[GFN1-xTB (tight binding)] SiGe (space group P3m1): orientationally averaged effective hole mass (harmonic average) = 0.185 m₀
[PBE+D3(BJ)] 3R-MoSSe: orientationally averaged effective hole mass (harmonic average) = 0.765 m₀
[GGA-PBE] Na2TiO3 (space group C2/c) (remark: doubtful): orientationally averaged effective hole mass (harmonic average) = 1.477 m₀
[GGA-PBEsol] rhombohedral ScZnAlO₄ (space group R3m) (remark: doubtful): orientationally averaged effective hole mass (harmonic average) = 1.758 m₀
[GGA-PBEsol] trigonal GaAlAs₂ (space group P3m1), keeping the GaAlP₂ lattice: orientationally averaged effective hole mass (harmonic average) = 0.217 m₀
[r2SCAN+D3(BJ)] trigonal Sn₃S₅Se (space group P3m1), under biaxial strain of -1.5% in the (0001) plane: orientationally averaged effective hole mass (harmonic average) = 0.526 m₀
[revPBE] monoclinic Mg₂Hg₂Se₃Te (space group Cm) (remark: doubtful): orientationally averaged effective hole mass (harmonic average) = 0.236 m₀
[LAK] GaB4P5 (space group Cm), -1.2% biaxial strain in the (001) plane (remark: doubtful): orientationally averaged effective hole mass (harmonic average) = 0.309 m₀
[r2SCAN+rVV10] orthorhombic SnGeSe₂ (space group Pmc2₁), under biaxial strain of +0.75% in the (001) plane: orientationally averaged effective hole mass (harmonic average) = 0.383 m₀
[DFT-LDA] LiZnSb (space group P63mc): orientationally averaged effective hole mass (harmonic average) = 0.134 m₀
[r²SCAN] YScGaN3 (space group C2/m): orientationally averaged effective hole mass (harmonic average) = 0.465 m₀
[DFT-LDA] cubic CaF₂ (space group Fm3̄m): orientationally averaged effective hole mass (harmonic average) = 1.870 m₀